TiMo3 [Fm-3m] | DFT (r2SCAN) | volume per atom 16 Å3/atom
TaMo2SiC4 [#156] | SevenNet-l3i5 (machine-learned potential) (remark: doubtful: it relaxed to a cell whose proportions differ from the given one's by over 8%) | volume per atom 13 Å3/atom
SnSi3 [#8] | DFT (LDA) | volume per atom 23 Å3/atom
Cs2AuCl [R3m] | PET-MAD-S 1.6 (machine-learned potential) | volume per atom 44 Å3/atom